Simulation summary

Formula	Space group	Method	Atomic volume [Å^3/atom]
hexagonal Mg₃Y₃CuGe₂	P6̄2m	r2SCAN	21
MgZnS2	Pmn21	PET-OMAD-S (machine-learned potential)	21
cubic Pd₃Al	Pm3̄m	PBEsol	14
monoclinic Cd₂MgZn₅Te₈	Cm	PET-OMat-S (machine-learned potential)	32